Computed values

Calculations on MoSTe/PtSeTe bilayer with r²SCAN+rVV10 yield an E_b of 15.74 meV Å⁻², an interfacial distance of 3.902 Å and an interfacial dipole of -0.112 eV.
Calculations on In0.0625Ga0.9375Sb/In0.375Al0.625As0.4375Sb0.5625 on GaSb(001) with HSE06 + SOC yield a ΔE_c (second layer relative to the first layer) of 0.180 eV, a ΔE_v (first layer relative to the second layer) of 0.526 eV, a theoretical band gap E_g of the first layer of 0.499 eV and a theoretical band gap E_g of the second layer of 1.206 eV.
Calculations on a crystalline Ir3Nb/a-ZrO2 stack, with 2 interfacial O atoms per nm² with r²SCAN (remark: a learned potential made the glass; this method failed its lab check) yield an effective work function (EWF) of 4.719 eV.
With r²SCAN+rVV10 with HSE06 band edges, we obtain for the MgPdF6(01-12) (R-3)/CaCN2(01-12) (R-3m) heterojunction a ΔE_v (film relative to the substrate) of -2.97 eV and a ΔE_c (film relative to the substrate) of -3.58 eV.